bare (100) face of TiN, tricarbonyl(cycloheptatriene)molybdenum adsorbed on a full inhibitor layer of bis(dimethylamino)dimethylsilane (bound by SiMe2(NMe2)2 → SiC4H12N* + C2H6N*; 1.1 per nm²), less one molecule per cell,, A = 1.78 nm², P = 10 Pa | transition-state theory on optB88-vdW//r²SCAN+rVV10 (remark: not checked against measurements; with estimated vibrations) | log10(θ) at adsorption-desorption equilibrium for the intact molecule, 250 °C, reactions ignored 0.0
hydroxylated wurtzite ZnO(0001), with 5.6 bridging OH per nm², reaction Ru(EtCp)2 → Ru(EtCp)* + EtCp* (Ru(EtCp)2 = bis(ethylcyclopentadienyl)ruthenium) at a full inhibitor layer of aniline (bound by aniline + OH* → C6H6N* + H2O; 4.9 per nm²), less one molecule per cell,, 1.44 nm² cell | r²SCAN+rVV10 (remark: not checked against measurements; a structure isn't fully relaxed; a surface atom is drawn up, over an unknown barrier; from a constrained structure, not a true saddle; the polar slab has an unscreened field) | E<sub>TS</sub> relative to the separated reactants 8.13 eV | transition-state energy relative to the adsorbed state 8.86 eV | inhibitor-induced shift in transition-state energy (inhibited minus uninhibited surface, each at its best site) 7.71 eV